r2SCAN meta-GGA gives the Ir-Cr-Al compound Ir$_2$CrAl (space group No. 123) a V$_{zz}$ at the Cr nucleus of -1.64 ×10²¹ V/m², an EFG asymmetry (Cr) of 0.00, a modulus of the chromium nuclear quadrupole coupling e²Qq/h of 5.95 MHz, a highest zero-field quadrupole resonance frequency of the Cr nuclei of 2.98 MHz, a V$_{zz}$ at the Al nucleus of -0.65 ×10²¹ V/m² and an EFG asymmetry (Al) of 0.00. r2SCAN meta-GGA gives Sc$_4$HfN$_4$ (scandium hafnium nitride) (space group No. 87) a hyperbolic window width of 0.00 eV and an avg. Im ε$_{inter}$ for λ from 800 to 2500 nm of 16.